First-principles data

At the r2SCAN+rVV10 level, HCl adsorbed on AlN(0001) with NH2 on 3/4 of the top Al atoms and NH3 on the remaining 1/4 (molecular adsorbate, areal density 1.00 nm⁻²) (remark: the slab has an unscreened polarization field; at best metastable, as a reacted form is lower in r2SCAN+rVV10) shows a smallest interatomic distance between non-bonded adsorbate Cl and surface N atoms of 3.18 angstrom and a largest Cl-H bond length change, adsorbed minus free molecule of 0.005 angstrom.